First-principles data

(02-21) ScHf3Co8 surface in R3m by r²SCAN → surface energy 2.5 J/m2
(01-18) CdInSbTe surface in R3m by r²SCAN+rVV10 → surface energy 0.5 J/m2
(100) Cu3Se2S surface in Cmcm by r²SCAN → surface energy 0.4 J/m2
(10-12) Zr2GeTe surface in P63/mmc by r²SCAN+rVV10 → surface energy 1.5 J/m2
(100) LaVO3 surface in Pnma by r²SCAN → surface energy 1.4 J/m2
(01-12) HfTiN surface in P3m1 by r²SCAN → surface energy 2.0 J/m2
(21-30) Ta3Te4 surface in P63/m by r²SCAN+rVV10 → surface energy 0.8 J/m2
(310) Ti3Ru4Si surface in Im-3m by r²SCAN → surface energy 3.0 J/m2
Hg8In in I4/mmm, (210) surface by r²SCAN+rVV10 (remark: perhaps lowered by a distortion) → surface energy 0.5 J/m2
In5SnSb3Te in P1, (232) surface by r²SCAN → surface energy 0.4 J/m2
(0001) MAX-phase V2GaC surface by r²SCAN → surface energy 2.5 J/m2
SnGe2O6 in P42/mnm, (110) surface by r²SCAN → surface energy 1.1 J/m2